Q: What does r2SCAN+rVV10 give for the reaction F* + H* → HF(g) (recombinative desorption) at facing atoms of two dimer rows (Si-F and Si-H) on otherwise clean silicon (001)-(2×1) surface (2.36 nm² supercell)?
A: The F-H distance at the transition state (a bond that the reaction forms) is 1.16 Å, the Si-H distance at the transition state (a bond that the reaction breaks) is 2.00 Å, the Si-F distance at the transition state (a bond that the reaction breaks) is 1.97 Å and the lower bound on the transition state's imaginary frequency is 1029 cm-1.

Q: What does r2SCAN+rVV10 give for the reaction F* + H* → HF(g) (recombinative desorption) at neighbouring atoms of two dimers in one row (Ge-F and Ge-H) on Ge(001)-(2×1) with all other surface sites capped by H (2.56 nm² supercell)?
A: The F-H distance at the transition state (a bond that the reaction forms) is 1.19 Å, the Ge-H distance at the transition state (a bond that the reaction breaks) is 1.87 Å, the Ge-F distance at the transition state (a bond that the reaction breaks) is 2.05 Å and the lower bound on the transition state's imaginary frequency is 965 cm-1.